DFT results

diamond cubic Si, Zr interstitial, charge +1, spin 3/2, about Td symmetry, nucleus: Si with 4 Si at 2.32 to 2.35 Å, 4.84 Å from the atom with the most spin, mean of 4 alike / HSE (remark: the isotropic part lacks core polarization) / smallest-magnitude principal value of the ²⁹Si hyperfine tensor: -8.71 MHz / middle principal silicon-29 HFC value by magnitude: -8.71 MHz / largest-magnitude principal component of A(²⁹Si): -9.86 MHz